gaseous Ta(OMe)4, name: tetramethoxotantalum; r2SCAN-D4//ωB97X-D3(BJ) (remark: not checked against measurements); vertical IP 6.41 eV; adiabatic ionization energy 4.51 eV; EA_vert 0.20 eV; adiabatic electron affinity EA_ad 0.53 eV; anion VDE 0.90 eV
the reaction SiIN(C(CH3)(NCH3))(CH3)* → SiN(C(CH3)(NCH3))(CH3)* + I* on Ni-terminated δ-Ni2Si(100) (axes b < a < c); optB88-vdW//rev-vdW-DF2 (remark: not checked against measurements; an adsorbate has partly split; the surface itself rearranges); reaction energy at infinite separation of the adsorbed species -0.54 eV
gas-phase reaction SiCpMe3 → SiMe3 + Cp; ωB97M-V//PBE0-D3(BJ) (remark: not checked against measurements); bond dissociation enthalpy at 298 K 325.2 kJ/mol; ΔG_rxn at 298 K and 1 bar 270 kJ/mol; ΔG_rxn at 500 K and 1 bar 231 kJ/mol; ΔG_rxn at 700 K and 1 bar 193 kJ/mol
diamond cubic Si (Fd-3m), Ge on Si's site next to interstitial Co, charge +1, spin 1, about C2v symmetry, nucleus: Si with 4 Si at 2.35 to 2.36 Å, 4.52 Å from the atom with the most spin, mean of 4 alike; PBEsol on HSE06 geometries (remark: the isotropic part lacks core polarization); ²⁹Si Fermi contact term -3.31 MHz; silicon-29 dipolar hyperfine coupling constant (A∥ − A_iso)/2 -1.03 MHz
adsorbate-free α-Al₂O₃(0001), band of the Al-O stretch of O bonded to two Al and Hf (mixed with the skeletal bend at Al bonded to six O; one mode per cell) at the reacting site after the step HfCl4 → HfCl3* + Cl*, slab model with a cell area of 1.4 nm²; r2SCAN+rVV10 (remark: the product may have lower forms; less sure, as it couples to atoms that were held); contrib. of named motion to band 45 %
a-In–Ga–Zn–O with cation ratio In:Ga:Zn = 3:2:1, Ga atom (bonded to 4 O at 1.81 to 1.87 Å), pristine, quenched model 1; LAK on r2SCAN geometries (remark: such values missed their lab check; a learned potential made the glass); C_Q(⁷¹Ga) -15.4 MHz
decomposition of surface-bound CCOH to surface-bound CCO and hydrogen adatom on Ru(0001); RPBE//rev-vdW-DF2 (remark: not checked against measurements); reaction energy at infinite separation of the adsorbed species -0.77 eV
aqueous cleavage of the Si-N bond of Si(OPO(OH)2)(OH)2-NHSiH3 (a cluster model of nitride in phosphoric acid) by HF with H3O⁺, associative route in 1 M pre-associated etchant with 3 extra explicit solvent waters; ωB97M-V/SMD//B3LYP-D4 (remark: this method missed its lab check; ωB97M-V's Si-N barriers are far below those from measured etch rates); ΔG‡ at 25 °C (maximum rise in G from the reactants or any prior minimum) 15.8 kJ/mol; log₁₀(k_TST/s⁻¹) per bond (25 °C, [preassociated etchant] = 1 M) 10.0
AlN (aluminium nitride), Hf_Al-O_N complex, charge-state-specific ground-state geometry; r²SCAN (remark: not checked against measurements); lowest principal elastic dipole moment at charge +1 and EF = Ev (positive sign: defect expands the lattice) 7.6 eV; middle of the three eigenvalues of the elastic dipole P, charge state q = +1, Fermi level pinned at the VBM, P > 0 for expansion 9.5 eV; P_max(q = +1, EF = E_VBM), largest eigenvalue of the elastic dipole tensor (positive = expansion) 15.6 eV
monoclinic zirconium oxide, Ge_Zr-Oᵢ complex, charge -2, on the O site with 3 Zr at 2.05 to 2.16 Å, atom: Ge with 4 O at 1.80 to 1.84 Å, part of the defect; r2SCAN ΔSCF (remark: such values missed their lab check); Ge 2p core-level shift with respect to Ge_Zr in the 0 charge state 0.01 eV; initial-state component of the Ge 2p XPS chemical shift, referenced to germanium substituting for zirconium in the 0 charge state -0.03 eV; final-state screening term in ΔEB(Ge 2p) relative to Ge_Zr(q = 0) 0.04 eV
SiO₂ on a 4H-SiC(112̄0) substrate, C atom (bonded to 4 Si at 1.85 to 2.12 Å; 3.0 Å from the defect's centre; 5.2 Å into the 4H-SiC from the interface) at a C vacancy (charge -2; 3.8 Å into the 4H-SiC from the interface) in a stack; r2SCAN ΔSCF on HSE06 geometries (remark: atoms' shifts narrowly missed their lab check; one small model of the interface); C 1s core-level shift relative to the same atom in the defect-free structure -1.40 eV
gaseous Rh(C2H4)2(CH3); ωB97X-D3(BJ); electric dipole magnitude 0.88 D